Computed values

Formula, Symmetry, Case, Functional, Remark, Result
HfZrH4S4, C2/m, -, DFT (LDA), -, G_VRH 17.05 GPa; Young's modulus (Voigt–Reuss–Hill average) 42.25 GPa; highest phonon frequency at q = 0 for the cell used in the calculation 3976 cm⁻¹; Hill-averaged Poisson ratio 0.239
YbOBr, P4/nmm, -, vdW-DF2, 4f levels left out, calculated direct band gap 3.977 eV
ReBa2LiN4, "P21/m, no. 11", "tungsten dopant on a rhenium site (WRe), 25% W", hybrid DFT (HSE06), -, "lattice parameter a 6.532 Å; cell length b 6.005 Å; lattice parameter c 7.537 Å; ⟨d_NN⟩ (dopant site, 4-fold coordination) 1.863 Å; volumetric strain based on volume per atom 0.828 %"
HfCu2Ba2S5, "C2/m, no. 12", -, HISS, -, conduction-band effective mass 0.48 m0
RbCs2I3Br6, "C2/m, no. 12", -, PET-OMat-S (machine-learned potential), -, volume per atom 43.2 Å^3/atom
Al2NP, Cm, -, hybrid DFT (HSE06), -, formation energy -0.88 eV/atom
Cd6S5Se, C222, -, PET-OMAD-S (machine-learned potential), -, G_VRH 15.95 GPa; Young's modulus (Voigt–Reuss–Hill average) 43.90 GPa; highest phonon frequency at q = 0 for the cell used in the calculation 281.4 cm⁻¹; Hill-averaged Poisson ratio 0.376; isotropic aggregate V_P 4.006 km s⁻¹; S-wave velocity of the polycrystalline material 1.786 km s⁻¹
Sn2BiSbSe5, Cm, "(010) surface, 8.8 Å film", DFT-PBEsol, -, specific surface energy 0.26 J/m2
Sn2Ag5Pd, "P3m1, no. 156", "(11-20) surface plane, 4.6 Å film", PET-OMAD-S (machine-learned potential), -, specific surface energy 0.81 J/m2
TaHfB4, "P6/mmm, no. 191", "(11-20) surface plane, 7.8 Å film", HSE12s+SOC, doubtful: it includes the strain energy of another functional's geometry, specific surface energy 3.04 J/m2
Sc4P3Te, "P63/mmc, no. 194", "tantalum dopant on a scandium site (TaSc) (3-fold site), 3.12% Ta", DFT (r2SCAN), -, "lattice parameter a 3.836 Å; lattice parameter c 25.30 Å; ⟨d_NN⟩ (dopant site, 3-fold coordination) 2.481 Å; volumetric strain based on volume per atom -0.572 %"
MgCd3Se3Te, P3m1, "Br substituting for Se (site 3 of 3), 1 in 12", revTPSS, doubtful: it includes the strain energy of another functional's geometry, energy of substitution 0.85 eV